- La2Rh3PtGe4 (P-4m2): DFT-r2SCAN CIELAB lightness 72, CIELAB red-green coordinate a* 5, b* coordinate in CIELAB colour space 0.00, CIELAB chroma C* 5
- NdRhSi2 (Cmcm, no. 63): DFT-r2SCAN CIELAB lightness 74, CIELAB red-green coordinate a* -2, b* coordinate in CIELAB colour space 5, CIELAB chroma C* 5
- Rh3Pt4Cu2 (C2/m): DFT-r2SCAN CIELAB lightness 89, CIELAB red-green coordinate a* 0.00, b* coordinate in CIELAB colour space 3, CIELAB chroma C* 3
- Cu3PtSn4Sr2 (P-4m2, no. 115): DFT-r2SCAN CIELAB lightness 78, CIELAB red-green coordinate a* 8, b* coordinate in CIELAB colour space 10, CIELAB chroma C* 13